| formula | space group | case | functional | remark | result | lab value |
|---|---|---|---|---|---|---|
| FeCuGa2 | P4/mmm | -1.2% uniaxial strain along [001] | DFT-PBEsol | - | density of states within about 0.2 eV of the Fermi level 0.555 states/eV per atom; mean Fermi velocity 4.181 10⁵ m/s; spin polarisation near the Fermi level -33.63 %; largest spin moment on one atom 1.507 μB; magnetocrystalline anisotropy (positive for an easy axis) 0.054 meV/atom; magnetocrystalline anisotropy per volume (positive for an easy axis) 0.694 MJ/m³ | - |
| C<sub>2</sub>As<sub>2</sub>F<sub>12</sub>N<sub>2</sub>Te<sub>4</sub> | P2<sub>1</sub>/c | pressure: 4 GPa | rVV10 | doubtful | hole mass (harmonic mean over directions) 1.618 m_e | - |
| Ba3CaS4 | Pmma | - | DFT-HSE06 | - | formation energy -2.24 eV per atom | - |
| HgHfN<sub>2</sub> | P3m1 | - | DFT-r2SCAN | - | volume 14.0 Å³ per atom | - |
| Na<sub>2</sub>MgGeS<sub>4</sub> | I-42m | - | DFT-HSE06 | - | computed smallest direct gap 3.789 eV; hole mass (harmonic mean over directions) 1.012 m_e | - |
| In<sub>7</sub>GaP<sub>2</sub>As<sub>6</sub> | Pmm2 | - | DFT-HSE06 | - | computed smallest direct gap 0.687 eV | - |
| In<sub>8</sub>NAs<sub>4</sub>Sb<sub>3</sub> | R3m | - | PET-OMat-S (machine-learned potential) | - | shear modulus (Hill average) 13.84 GPa; Young's modulus (Hill average) 37.56 GPa; elastic constant C11 58.41 GPa; elastic constant C12 41.09 GPa; elastic constant C13 27.34 GPa; elastic constant C33 87.06 GPa | - |
| HfTiP | P-62m | uniaxial strain ε = -1% along [11-20] | rMS-RPBEl | - | reflectance at 589 nm 62.38 %; refractive index at 589 nm 3.005; extinction coefficient at 589 nm 3.989; refractive index at 193 nm 2.222; extinction coefficient at 193 nm 2.277 | - |
| HfCuPb | P6<sub>3</sub>/mmc | in the unit cell of HfCuSn | DFT-HSE06 | - | density of states within about 0.2 eV of the Fermi level 0.225 states/eV per atom | - |
| BaSrSn2Se4 | P2/m | - | DFT-PBEsol | without LO-TO splitting | highest zone-center phonon frequency 146 cm⁻¹ | - |
| Ni<sub>2</sub>Cu<sub>3</sub> | P-3m1 | - | DFT-PBEsol | - | volume 12.3 Å³ per atom | - |
| Na<sub>4</sub>BaAs<sub>2</sub> | R-3m | (10-10)-plane biaxial strain: +3% | DFT-r2SCAN | - | volume 28.2 Å³ per atom | - |
| Mg<sub>3</sub>Hg<sub>4</sub>Se<sub>7</sub> | R3m | - | DFT-PBEsol | - | shear modulus (Hill average) 14.31 GPa; Young's modulus (Hill average) 39.16 GPa; elastic constant C11 73.95 GPa; elastic constant C12 40.44 GPa; elastic constant C13 34.98 GPa; elastic constant C33 76.34 GPa | - |
| SbNO<sub>2</sub>F<sub>6</sub> | Cmmm | pressure: 4 GPa | HSE06+D3 | - | computed band gap 6.11 eV | - |
| ScPtAg<sub>2</sub> | P4/mmm | - | DFT-r2SCAN | - | volume 17.4 Å³ per atom | - |
| Zn<sub>7</sub>Cu | Fmmm | (010)-plane biaxial strain: -3% | DFT-r2SCAN | - | volume 13.3 Å³ per atom | - |
| Cs4AuI2Cl | P-1 | on the lattice of Rb4AuI2Cl | DFT-HSE06 | - | computed smallest direct gap 3.941 eV | - |
| RuIr6Ni | P4/mmm | - | DFT-PBEsol | - | density of states within about 0.2 eV of the Fermi level 1.018 states/eV per atom; shear modulus (Hill average) 217.8 GPa; Young's modulus (Hill average) 543.9 GPa; elastic constant C11 590.4 GPa; elastic constant C12 250.2 GPa; elastic constant C13 245.3 GPa | - |
| B2 strontium oxide | - | pressure: 20 GPa | DFT-HSE06 | - | lattice constant a 2.962 Å; density 6.623 g/cm³; mean distance to the nearest neighbour 2.565 Å; shortest distance from Sr to its first shell of neighbours 2.565 Å; longest distance from Sr to its first shell of neighbours 2.565 Å; change in volume -13.46 % | SrO (cubic, Fm-3m) at ambient pressure: density 5.1 g/cm³ (298 K) |
| Sr<sub>3</sub>Sc<sub>2</sub>O<sub>6</sub> | I4/mmm | - | SG4 | - | mean electron effective mass 1.30 electron masses | - |
| Hg<sub>2</sub>CdSTe<sub>2</sub> | I-4m2 | - | PET-MAD-S 1.6 (machine-learned potential) | - | formation energy -0.32 eV per atom | - |
| K4CuAgSbBi | Cm | - | PET-OMAD-S (machine-learned potential) | - | volume 33.0 Å³ per atom | - |
| MoMnIrGe | F-43m | - | SevenNet-l3i5 (machine-learned potential) | without LO-TO splitting | highest zone-center phonon frequency 216 cm⁻¹ | - |
| CrFe2AuN | P4/mmm | - | DFT-PBEsol | - | lattice constant a 3.852 Å; lattice constant c 3.804 Å; density 11.02 g/cm³; mean distance to the nearest neighbour 2.073 Å | - |
| Y<sub>2</sub>S<sub>2</sub>Te | I4/mmm | - | DFT-r2SCAN | - | hole mass (harmonic mean over directions) 0.483 m_e; median energy of the optical transitions 4.304 eV | - |
| SrCuCl<sub>4</sub> | I4/mcm | - | DFT-HSE06 | - | net magnetic moment 0.17 μB per atom | - |
| Ba2SrIn3Ge3H3 | R3 | - | MACE-MPA-0 (machine-learned potential) | - | volume 23.2 Å³ per atom | - |
| VRuCoNi | Pmmm | in the unit cell of VRuCoPt | AM05 | - | net magnetic moment 0.29 μB per atom | - |
| ZrNi<sub>2</sub>Sb<sub>2</sub> | I4/mmm | - | DFT-r2SCAN | - | volume 18.2 Å³ per atom | - |
| CoAuSn | I4/mmm | pressure: 12 GPa | DFT-r2SCAN | - | volume 15.8 Å³ per atom | - |
| tungsten disilicide (WSi<sub>2</sub>) | Cmcm | - | DFT-r2SCAN | - | density of states within about 0.2 eV of the Fermi level 0.283 states/eV per atom | - |
| In<sub>3</sub>AlN<sub>2</sub>As<sub>2</sub> | P3m1 | - | DFT-PBEsol | - | formation energy 0.05 eV per atom | - |